Compound  Symmetry  Case  Functional  Remark  Energy relative to the P3m1 ordering [meV atom⁻¹]
Hf3NbC2Si2  P-6m2, #187  -  WC  doubtful: it includes the strain energy of another functional's geometry  -1.252
Nb3TiSi2Sn2  P-3m1, #164  P-3m1 order with 5% unlike pairs  SCAN  doubtful: it includes the strain energy of another functional's geometry  -0.817
Mg4BC  P-3m1, #164  P-3m1 order with 100% unlike pairs  HSE06  doubtful: it includes the strain energy of another functional's geometry  -0.152
Ti3VC2P2  P-6m2, #187  P-6m2 order with 20% unlike pairs  rev-vdW-DF2  doubtful: it includes the strain energy of another functional's geometry  -0.316
Ta3MoN2  P-3m1  P-3m1 order with 25% unlike pairs  revTPSS  doubtful: it includes the strain energy of another functional's geometry  0.553
AgAuCu3In  P-3m1, #164  P-3m1 order with 0% unlike pairs  PET-OMat-S (machine-learned potential)  -  22.21
Mg2SeTe  Cm  Cm order  HSE06  -  -3.390
Zr3NbAl2C2  P-3m1, #164  P-3m1 order with 0% unlike pairs  WC  doubtful: it includes the strain energy of another functional's geometry  9.870
ZrTiVN3  P-3m1, #164  P-3m1 order with 0% unlike pairs  SevenNet-0 (machine-learned potential)  -  -17.76
Zr3TiSb4  P-6m2  P-6m2 order with 50% unlike pairs  HSE06  doubtful: it includes the strain energy of another functional's geometry  0.002
RuCoNiAl3  P-3m1, #164  P-3m1 order with 100% unlike pairs  LDA  doubtful: it includes the strain energy of another functional's geometry  -1.493
Au2SnBi  P-6m2, #187  P-6m2 order with 100% unlike pairs  r2SCAN+D3(BJ)  doubtful: it includes the strain energy of another functional's geometry  2.961
ordered Hf0.75Zr0.25Sb0.5As0.5  P-3m1, #164  P-3m1 order with 20% unlike pairs  optPBE-vdW  doubtful: it includes the strain energy of another functional's geometry  0.017
ordered Mg0.5Hg0.25Cd0.25Se  P31m, #157  -  MS0  doubtful: it includes the strain energy of another functional's geometry  0.248
WSSe  P-6m2, #187  P-6m2 order with 7% unlike pairs  rVV10  doubtful: it includes the strain energy of another functional's geometry  0.952
ordered Hf0.25Zr0.75P  P-6m2, #187  -  optB88-vdW  doubtful: it includes the strain energy of another functional's geometry  -0.005